Calculated properties

Q: What does r²SCAN give for an In atom (bonded to 5 O; 3.36 Å from the defect) at interstitial H (charge +1; as a hydroxyl; nearest metals Ga at 2.3 Å, Zn at 2.5 Å, Zn at 2.5 Å, In at 2.6 Å and Zn at 2.7 Å) in InGaZnO$_{4}$ with an amorphous structure (remark: such values missed their lab check, which had only other elements; a learned potential made the glass)?
A: The quadrupole coupling C_Q of ¹¹⁵In is 230 MHz and the field-gradient asymmetry η is 0.71.